Computed values

According to rev-vdW-DF2, Ru(CH₂C(CH)CH₂)(C₆H₆)(ads) → Ru(C₆H₆)(ads) + CH₂C(CH)CH₂(ads) on Ru(0001) has a stretched Ru-C bond length in the TS geometry (bond breaking) of 2.75 Å, a magnitude of the TS imaginary frequency with the slab atoms held fixed of 74 cm-1, a total net Bader charge of the adsorbed species in the TS geometry of -0.38 e and a ZPE(TS) − ZPE(reactant state) of -0.03 eV.